Calculated properties

HISS gives tetragonal Br2 Ca1 Cl1 Sb1 Sr2 in #123 a lowest zone-center optical phonon frequency (negative if imaginary) of 36.49 cm-1.
PET-MAD-S 1.6 (machine-learned potential) predicts that rhombohedral ordered Mg<sub>0.25</sub>Hg<sub>0.75</sub>Se<sub>0.25</sub>Te<sub>0.75</sub> in #160 has a lowest zone-center optical phonon frequency (negative if imaginary) of 19.03 cm-1.
rigid-ion Morse (force field) gives orthorhombic ordered Sr<sub>2</sub>Si<sub>0.5</sub>Ge<sub>0.5</sub>O<sub>4</sub> in #22 ([100], [001] shear strain component = +0.75%) an E<sub>strained</sub> − E<sub>unstrained</sub> of 0.072 meV atom⁻¹ and a shear stress of 0.193 GPa.
DFT-PBEsol gives monoclinic ZnC<sub>4</sub>H<sub>4</sub>S<sub>4</sub> in #5 a lowest zone-center optical phonon frequency (negative if imaginary) of 63.28 cm-1, an ε<sub>∞</sub> (isotropic average) of 3.873 and a mean long-wavelength refractive index of 1.968.
DD-r2SCANH predicts that trigonal ordered Cd<sub>0.5</sub>Hg<sub>0.5</sub>BeTe<sub>2</sub> in #156 has a calculated energy gap of 1.53 eV.
HISS predicts that InGa4P5 in R3m (+2% uniaxial strain along [0001], other dimensions held) has a calculated lowest direct band-gap energy E<sub>dir</sub> of 2.245 eV.
DFT-r2SCAN gives tetragonal K1 Li2 P1 S4 in #121 an average electron effective mass of 0.61 mₑ.
DFT-r2SCAN predicts that orthorhombic Cu2 O3 Sr1 in #59 (uniaxially strained by -0.5% along [001]) has an electronic density of states near the Fermi level (within about 0.4 eV) of 0.297 states/eV per atom, an E<sub>strained</sub> − E<sub>unstrained</sub> of 0.112 meV atom⁻¹ and a tension-positive uniaxial stress of -0.511 GPa.
DFT-HSE06 gives rhombohedral Ca1 Se1 Te3 Zn3 in #160 (at 4 GPa) a calculated lowest direct band-gap energy E<sub>dir</sub> of 2.529 eV.
DFT-PBEsol gives orthorhombic Au2 Cd1 Hf1 Se2 Te2 in #42 a harmonic average of the effective mass of holes over crystal directions of 0.410 mₑ.
PET-MAD-S 1.6 (machine-learned potential) gives AlInGa4PAs5 in Pmm2 a bulk modulus of 65 GPa.
HISS gives cubic Ru2 Si1 in #225 a mean atomic volume of 14.1 A^3/atom.